BaYCoMnO5 [Pm] was studied in r2SCAN, where its mean atomic volume equals 12.6 Å³ per atom.
The (10-10) surface of NiAs-type PtBi [P63/mmc] (ending in Bi over 2 Pt) was studied in r2SCAN, where its scalar surface stress ½ Tr f (positive if tensile) equals 1.2 N/m.
The complex formed by a native oxygen interstitial and yttrium incorporated on the aluminum sublattice (O_i–Y_Al) in corundum (Al2O3) was studied in r2SCAN (remark: Y_Al–O_i(-2) is lower with its parts further apart), where its (0/-2) thermodynamic transition level above the valence band edge equals 3.30 eV.
A self-localized electron in tetragonal BaTe2 [No. 140] was studied in r2SCAN+rVV10, where its polaron binding energy equals 0.01 eV, its depth of the level below the bottom of the conduction band equals 0.54 eV, its distortion energy E_dist equals 0.53 eV and its activation energy for hopping equals 0.01 eV.
The (011) surface of BiF3 [Pnma] (ending in F over Bi, from the bulk band edges) was studied in HSE06, where its E_vac − E_VBM equals 8.20 eV.
Within r2SCAN, the (10-10) surface of MgZnSnF6 [P312] (ending in half a plane of SnF2 over Mg, from the bulk band edges) is found to have an E_vac − E_VBM of 6.30 eV.
Within r2SCAN, a dilute Ru impurity in hexagonal CrNbGe [No. 189] (remark: it replaces Cr) is found to have a heat of solution ΔH_sol at the solubility limit of 0.45 eV and a volume change of the host lattice of -0.1 Å³ per solute atom.
Within r2SCAN, the (0 1 0) facet of monoclinic La3SbO3 [No. 12] (terminated by La3SbO3 over La3SbO3, from the bulk band edges) is found to have an E_vac − E_CBM of 1.62 eV.
Within r2SCAN+rVV10, triclinic Rh2AgF12 [No. 2] is found to have a net magnetic moment of the monolayer of 5 μB per formula unit, a monolayer thickness t (top to bottom atomic plane) of 7.24 Å, a centre-to-centre layer separation in the crystal of 8.13 Å and a closest interlayer contact distance of 2.77 Å.
Ge on La's site in LaGeBO5 [P31] was studied in r2SCAN with HSE06 band edges, where its (+1/-1) thermodynamic transition level above the valence band edge equals 2.01 eV and its (+1/-1) thermodynamic transition level below the conduction band edge equals 4.08 eV.
A vacancy on the sodium sublattice (VNa) in monoclinic BeNa2SiO4 [No. 14] (4e Wyckoff site, (x, y, z) = (0.26, 0.68, 0.14)) was studied in r2SCAN with HSE06 band edges (remark: further charges may be stable), where its (0/-1) thermodynamic transition level above the valence band edge equals 1.84 eV and its (0/-1) thermodynamic transition level below the conduction band edge equals 4.69 eV.
Within r2SCAN with HSE06 band edges, Ge on P's site in alpha-ZnP2 [P43212] (site 8b at 0.18 0.7 0.44, in the growth that favours it most) is found to have a formation energy (charge +1, Fermi level at VBM) of 0.87 eV, a formation energy (charge 0, Fermi level at VBM) of 1.22 eV and a formation energy (charge -1, Fermi level at VBM) of 2.08 eV.